Compound, Space group, Case, Method, Remark, Result
O₂Pu₂Te, No. 164, -, r²SCAN, doubtful, density of states within about 0.2 eV of the Fermi energy 0.581 states/eV per atom; spin polarization ratio near the Fermi energy 99.99 %
Ca₂Cr₂N₃, No. 12, -, r²SCAN, -, density of states within about 0.2 eV of the Fermi energy 0.521 states/eV per atom
Hf₃LiPtZr₃, No. 146, -, optPBE-vdW, -, density of states within about 0.2 eV of the Fermi energy 1.414 states/eV per atom
STaTe₃Zr, No. 156, -, HSE06+D3(BJ), -, density of states within about 0.2 eV of the Fermi energy 0.492 states/eV per atom; Hill shear modulus 33.11 GPa; modulus of elasticity (Hill average) 80.25 GPa; C11 106.3 GPa; C12 24.75 GPa; C13 22.44 GPa
Al₂B₂NP₃, No. 156, +0.5% uniaxial strain along [11-20], r2SCAN+D3(BJ), -, density of states within about 0.2 eV of the Fermi energy 0.039 states/eV per atom
Cs₂LaO₆Ru, No. 225, -, LDA (VWN), -, density of states within about 0.2 eV of the Fermi energy 0.555 states/eV per atom
AuRu₄Ta, No. 216, -, HSE06, -, density of states within about 0.2 eV of the Fermi energy 0.959 states/eV per atom
N₄RuTi₂Zr, No. 187, at 9 GPa, OFR2, -, density of states within about 0.2 eV of the Fermi energy 0.682 states/eV per atom
FePd₂Rh, No. 119, -, GGA-PBEsol, -, density of states within about 0.2 eV of the Fermi energy 1.291 states/eV per atom; average band velocity magnitude at EF 2.480 10⁵ m/s; spin polarization ratio near the Fermi energy 6.21 %; maximum local spin moment 3.059 Bohr magnetons; magnetocrystalline anisotropy energy E_MCA (positive favors an easy axis) -0.191 meV per atom; MAE per unit volume (positive for easy-axis anisotropy) -2.237 MJ/m³
GaSnY, No. 191, -, AM05, -, density of states within about 0.2 eV of the Fermi energy 0.458 states/eV per atom
Au₃Cd, No. 139, +1% uniaxial strain along [110], LDA, -, density of states within about 0.2 eV of the Fermi energy 0.297 states/eV per atom; average band velocity magnitude at EF 12.86 10⁵ m/s; strain energy per atom 0.462 meV per atom; longitudinal stress in uniaxial tension (+) or compression (−) 0.723 GPa
Mo₂Si, No. 189, on the lattice of Fe2Si, r²SCAN, -, density of states within about 0.2 eV of the Fermi energy 0.474 states/eV per atom
MgN₅Sn₄, No. 71, -, GGA-PBEsol, -, density of states within about 0.2 eV of the Fermi energy 0.175 states/eV per atom; Hill shear modulus 66.24 GPa; modulus of elasticity (Hill average) 171.9 GPa; polycrystalline Poisson's ratio ν (Hill average) 0.298; longitudinal sound velocity vl (polycrystalline) 5.660 km s⁻¹; transverse elastic wave velocity in the polycrystal 3.037 km s⁻¹
N₃W₂, No. 194, +2.4% uniaxial strain along [0001], LDA, -, density of states within about 0.2 eV of the Fermi energy 0.425 states/eV per atom
PtW₈, No. 139, at 4 GPa, GGA-PBEsol, -, density of states within about 0.2 eV of the Fermi energy 0.806 states/eV per atom
Ba₂In₄IrPt, No. 38, +1% uniaxial strain along [010], optPBE-vdW, doubtful, density of states within about 0.2 eV of the Fermi energy 0.423 states/eV per atom
GePd₈, No. 139, -, LDA, -, density of states within about 0.2 eV of the Fermi energy 1.087 states/eV per atom
BaLaP₂Pd₂, No. 164, -, LDA, -, density of states within about 0.2 eV of the Fermi energy 0.264 states/eV per atom
Ge₂IrNiSi₂Zr₄, No. 8, -, r2SCAN+rVV10, -, density of states within about 0.2 eV of the Fermi energy 0.474 states/eV per atom
Co₄Mo₃Sn₂, No. 164, +3.38% shear strain between [1-100] and [0001], HISS, -, density of states within about 0.2 eV of the Fermi energy 0.332 states/eV per atom; spin polarization ratio near the Fermi energy 21.03 %; maximum local spin moment 1.831 Bohr magnetons
Co₃GePdSi₃, No. 146, at 5 GPa, GGA-PBEsol, -, density of states within about 0.2 eV of the Fermi energy 0.433 states/eV per atom
BiInNiPd₃, No. 156, on the lattice of NiCu3InBi, LDA, -, density of states within about 0.2 eV of the Fermi energy 0.421 states/eV per atom
InRu₂Ta, No. 225, +6.75% shear strain between [110] and [001], r2SCAN+SOC, "doubtful: the average over energy may be far from the value at the Fermi level itself, and can even change the other way", density of states within about 0.2 eV of the Fermi energy 0.102 states/eV per atom
GaRhZr, No. 187, -, r2SCAN+SOC, -, density of states within about 0.2 eV of the Fermi energy 0.629 states/eV per atom; average band velocity magnitude at EF 4.758 10⁵ m/s; total energy with respect to the P6̄2m structure 103.2 meV per atom